Computed values

La2Rh2AuSi3 (space group No. 38)
functional: r²SCAN
abs. cross section per particle volume (small sphere in water, 400–700 nm): 16 μm²/μm³
abs. cross section per particle volume (small sphere in water, 700–1350 nm): 6.5 μm²/μm³

Zn4GaAl7 (space group P-3m1)
functional: r²SCAN
abs. cross section per particle volume (small sphere in water, 400–700 nm): 3.5 μm²/μm³
abs. cross section per particle volume (small sphere in water, 700–1350 nm): 1.0 μm²/μm³

Ca2Ir3PtSi4 (space group No. 115)
functional: r²SCAN
abs. cross section per particle volume (small sphere in water, 400–700 nm): 22 μm²/μm³
abs. cross section per particle volume (small sphere in water, 700–1350 nm): 4.6 μm²/μm³

TiNiCuZn (space group No. 216)
functional: r²SCAN
abs. cross section per particle volume (small sphere in water, 400–700 nm): 14 μm²/μm³
abs. cross section per particle volume (small sphere in water, 700–1350 nm): 7.1 μm²/μm³

BaIn (space group No. 65)
functional: r²SCAN
abs. cross section per particle volume (small sphere in water, 400–700 nm): 27 μm²/μm³
abs. cross section per particle volume (small sphere in water, 700–1350 nm): 6.9 μm²/μm³

Ti6AlGe (space group No. 187)
functional: r²SCAN
abs. cross section per particle volume (small sphere in water, 400–700 nm): 14 μm²/μm³
abs. cross section per particle volume (small sphere in water, 700–1350 nm): 4.9 μm²/μm³

Mg2Ta2Ir3 (space group R-3m)
functional: r²SCAN
abs. cross section per particle volume (small sphere in water, 400–700 nm): 10 μm²/μm³
abs. cross section per particle volume (small sphere in water, 700–1350 nm): 5.5 μm²/μm³

ZrNiIn (space group P-62m)
functional: r²SCAN
abs. cross section per particle volume (small sphere in water, 400–700 nm): 12 μm²/μm³
abs. cross section per particle volume (small sphere in water, 700–1350 nm): 3.3 μm²/μm³

La6Ru2Pd (space group No. 12)
functional: r²SCAN
abs. cross section per particle volume (small sphere in water, 400–700 nm): 15 μm²/μm³
abs. cross section per particle volume (small sphere in water, 700–1350 nm): 6.6 μm²/μm³

Pd5BiSe (space group P4/mmm)
functional: r²SCAN
abs. cross section per particle volume (small sphere in water, 400–700 nm): 16 μm²/μm³
abs. cross section per particle volume (small sphere in water, 700–1350 nm): 4.7 μm²/μm³

CaRhAs2 (space group Cmcm)
functional: r²SCAN
abs. cross section per particle volume (small sphere in water, 400–700 nm): 21 μm²/μm³
abs. cross section per particle volume (small sphere in water, 700–1350 nm): 8.4 μm²/μm³

Au2InTe4 (space group I41/amd)
functional: r2SCAN+rVV10
abs. cross section per particle volume (small sphere in water, 400–700 nm): 16 μm²/μm³
abs. cross section per particle volume (small sphere in water, 700–1350 nm): 3.7 μm²/μm³

LaMgB12 (space group No. 123)
functional: r²SCAN
abs. cross section per particle volume (small sphere in water, 400–700 nm): 6.7 μm²/μm³
abs. cross section per particle volume (small sphere in water, 700–1350 nm): 15 μm²/μm³

SrNiPtSi2 (space group No. 119)
functional: r²SCAN
abs. cross section per particle volume (small sphere in water, 400–700 nm): 24 μm²/μm³
abs. cross section per particle volume (small sphere in water, 700–1350 nm): 8.0 μm²/μm³

Sr2Zn4AlSi3 (space group No. 115)
functional: r²SCAN
abs. cross section per particle volume (small sphere in water, 400–700 nm): 9.5 μm²/μm³
abs. cross section per particle volume (small sphere in water, 700–1350 nm): 7.6 μm²/μm³

V7Co (space group No. 139)
functional: r²SCAN
abs. cross section per particle volume (small sphere in water, 400–700 nm): 11 μm²/μm³
abs. cross section per particle volume (small sphere in water, 700–1350 nm): 3.4 μm²/μm³

nickel cobalt sulfide (space group No. 227)
functional: r²SCAN
abs. cross section per particle volume (small sphere in water, 400–700 nm): 17 μm²/μm³
abs. cross section per particle volume (small sphere in water, 700–1350 nm): 6.5 μm²/μm³

Ti4FePt5 (space group P4/mmm)
functional: r²SCAN
abs. cross section per particle volume (small sphere in water, 400–700 nm): 14 μm²/μm³
abs. cross section per particle volume (small sphere in water, 700–1350 nm): 5.8 μm²/μm³

HfNiCuSi2 (space group I-4m2)
functional: r²SCAN
abs. cross section per particle volume (small sphere in water, 400–700 nm): 13 μm²/μm³
abs. cross section per particle volume (small sphere in water, 700–1350 nm): 6.9 μm²/μm³

Sc8CS4 (space group No. 166)
functional: r²SCAN
abs. cross section per particle volume (small sphere in water, 400–700 nm): 26 μm²/μm³
abs. cross section per particle volume (small sphere in water, 700–1350 nm): 7.4 μm²/μm³

Ni5RuPt4 (space group No. 123)
functional: r²SCAN
abs. cross section per particle volume (small sphere in water, 400–700 nm): 11 μm²/μm³
abs. cross section per particle volume (small sphere in water, 700–1350 nm): 2.4 μm²/μm³

Sr2Ag2Al3 (space group No. 12)
functional: r²SCAN
abs. cross section per particle volume (small sphere in water, 400–700 nm): 19 μm²/μm³
abs. cross section per particle volume (small sphere in water, 700–1350 nm): 6.2 μm²/μm³

Sc5Mg2Ir2In (space group No. 127)
functional: r²SCAN
abs. cross section per particle volume (small sphere in water, 400–700 nm): 19 μm²/μm³
abs. cross section per particle volume (small sphere in water, 700–1350 nm): 7.4 μm²/μm³

Sc3RhGaAl2Si2 (space group No. 38)
functional: r²SCAN
abs. cross section per particle volume (small sphere in water, 400–700 nm): 10 μm²/μm³
abs. cross section per particle volume (small sphere in water, 700–1350 nm): 4.0 μm²/μm³

MnCo2InC (space group No. 123)
functional: r²SCAN
abs. cross section per particle volume (small sphere in water, 400–700 nm): 13 μm²/μm³
abs. cross section per particle volume (small sphere in water, 700–1350 nm): 5.1 μm²/μm³

Mg2Pd3Ag (space group No. 123)
functional: r²SCAN
abs. cross section per particle volume (small sphere in water, 400–700 nm): 26 μm²/μm³
abs. cross section per particle volume (small sphere in water, 700–1350 nm): 4.7 μm²/μm³

TiMnCo (space group No. 74)
functional: r²SCAN
abs. cross section per particle volume (small sphere in water, 400–700 nm): 12 μm²/μm³
abs. cross section per particle volume (small sphere in water, 700–1350 nm): 4.1 μm²/μm³

Mg6Au5 (space group No. 71)
functional: r²SCAN
abs. cross section per particle volume (small sphere in water, 400–700 nm): 11 μm²/μm³
abs. cross section per particle volume (small sphere in water, 700–1350 nm): 2.2 μm²/μm³

TiGe (space group No. 62)
functional: r²SCAN
abs. cross section per particle volume (small sphere in water, 400–700 nm): 15 μm²/μm³
abs. cross section per particle volume (small sphere in water, 700–1350 nm): 5.4 μm²/μm³

SrNiP (space group P63/mmc)
functional: r²SCAN
abs. cross section per particle volume (small sphere in water, 400–700 nm): 34 μm²/μm³
abs. cross section per particle volume (small sphere in water, 700–1350 nm): 5.2 μm²/μm³

Sc4Rh2Pd (space group R-3m)
functional: r²SCAN
abs. cross section per particle volume (small sphere in water, 400–700 nm): 20 μm²/μm³
abs. cross section per particle volume (small sphere in water, 700–1350 nm): 5.7 μm²/μm³

YbH2P2O7 (space group No. 15)
functional: r²SCAN
abs. cross section per particle volume (small sphere in water, 400–700 nm): 4.5 μm²/μm³
abs. cross section per particle volume (small sphere in water, 700–1350 nm): 0.20 μm²/μm³